Simulation summary

With r2SCAN+rVV10, we obtain for cobalt niobium telluride (CoNb₃Te₈) [P6̄m2, #187] a principal EFG component V_zz at the Co site of 4.36 ×10²¹ V/m², an EFG asymmetry parameter η at the Co site of 0.00, a Co NQCC (absolute value) of 44.3 MHz and a highest Co NQR frequency of 9.48 MHz.

Calculations on AsP₃ [Cm, #8] with r2SCAN+rVV10 yield a principal EFG component V_zz at the As site of -11.7 ×10²¹ V/m², an EFG asymmetry parameter η at the As site of 0.17, an As NQCC (absolute value) of 87.8 MHz and a highest As NQR frequency of 44.1 MHz.

With DFT (r2SCAN), we obtain for the Mg-Zn-Sn compound Mg₁₄ZnSn [Amm2, #38] a principal EFG component V_zz at the Zn site of 1.84 ×10²¹ V/m², an EFG asymmetry parameter η at the Zn site of 0.17, a Zn NQCC (absolute value) of 5.44 MHz, a highest Zn NQR frequency of 1.62 MHz, a principal EFG component V_zz at the Sn site of 5.85 ×10²¹ V/m² and an EFG asymmetry parameter η at the Sn site of 0.33.

With DFT (r2SCAN), we obtain for Ca4Mg [I4/m] a principal EFG component V_zz at the Ca site of -0.48 ×10²¹ V/m², an EFG asymmetry parameter η at the Ca site of 0.64, a Ca NQCC (absolute value) of 0.471 MHz, a highest Ca NQR frequency of 0.096 MHz, a principal EFG component V_zz at the Mg site of -0.10 ×10²¹ V/m² and an EFG asymmetry parameter η at the Mg site of 0.00.

Calculations on Ca2Pd3InGe4 [P-4m2] with DFT (r2SCAN) yield a principal EFG component V_zz at the Ca site of 1.53 ×10²¹ V/m², an EFG asymmetry parameter η at the Ca site of 0.19, a Ca NQCC (absolute value) of 1.51 MHz, a highest Ca NQR frequency of 0.321 MHz, a principal EFG component V_zz at the In site of -3.64 ×10²¹ V/m² and an EFG asymmetry parameter η at the In site of 0.00.

With DFT (r2SCAN), we obtain for Ca2Ir3Al9 [Cmcm] a principal EFG component V_zz at the Ca site of -0.59 ×10²¹ V/m², an EFG asymmetry parameter η at the Ca site of 0.68, a Ca NQCC (absolute value) of 0.581 MHz and a highest Ca NQR frequency of 0.119 MHz.

With DFT (r2SCAN), we obtain for the Cu-Ga compound Cu₈Ga [I4/mmm, #139] a principal EFG component V_zz at the Ga site of 0.48 ×10²¹ V/m², an EFG asymmetry parameter η at the Ga site of 0.00, a Ga NQCC (absolute value) of 1.96 MHz and a highest Ga NQR frequency of 0.982 MHz.

Calculations on Ti₈C₃N [P6₃mc, #186] with DFT (r2SCAN) yield a principal EFG component V_zz at the C site of -0.73 ×10²¹ V/m², an EFG asymmetry parameter η at the C site of 0.58, a principal EFG component V_zz at the N site of -0.59 ×10²¹ V/m², an EFG asymmetry parameter η at the N site of 0.00, a N NQCC (absolute value) of 0.290 MHz and a highest N NQR frequency of 0.218 MHz.

With DFT (r2SCAN), we obtain for yttrium rhodium phosphide (YRh₃P) [I4mm, #107] a principal EFG component V_zz at the Y site of 2.52 ×10²¹ V/m², an EFG asymmetry parameter η at the Y site of 0.00, a principal EFG component V_zz at the P site of -4.18 ×10²¹ V/m² and an EFG asymmetry parameter η at the P site of 0.00.

Calculations on L12 FePd3 [Pm-3m] with DFT (r2SCAN) yield a principal EFG component V_zz at the Fe site of 0.00 ×10²¹ V/m².

Calculations on the Hf-Pt-Sn compound Hf₆PtSn₂ [P6̄2m, #189] with DFT (r2SCAN) yield a principal EFG component V_zz at the Sn site of 14.1 ×10²¹ V/m² and an EFG asymmetry parameter η at the Sn site of 0.00.

With DFT (r2SCAN), we obtain for CaPd14Bi [P4/mmm] a principal EFG component V_zz at the Ca site of -0.62 ×10²¹ V/m², an EFG asymmetry parameter η at the Ca site of 0.00, a Ca NQCC (absolute value) of 0.610 MHz, a highest Ca NQR frequency of 0.131 MHz, a principal EFG component V_zz at the Bi site of -0.94 ×10²¹ V/m² and an EFG asymmetry parameter η at the Bi site of 0.00.